a single Mo adatom at a B step (with a triangular microfacet) of Cu(111)
functional: transition-state theory on r2SCAN+rVV10
remark: this method missed its lab check on barriers; the adatom is metastable, as it's lower once it enters or rearranges the surface; the prefactor is assumed, and may be tenfold off; only a scale, as the barrier is under 3 kT
rate per path of descending the step by exchange (400 °C): 4.7e+10 s⁻¹

lone rhodium adatom at an A step on Rh(111) whose edge has tungsten in every second site
functional: transition-state theory on r2SCAN+rVV10 with PBEsol's prefactor
remark: this method missed its lab check on barriers; the slab's magnetism may be an artefact; the added element's arrangement is assumed; the prefactor is assumed, and may be tenfold off
rate per path of descending the step by exchange (25 °C): 8.8e+06 s⁻¹
rate per path of descending the step by exchange (100 °C): 1.1e+08 s⁻¹
rate per path of descending the step by exchange (250 °C): 1.9e+09 s⁻¹
rate per path of descending the step by exchange (400 °C): 9.2e+09 s⁻¹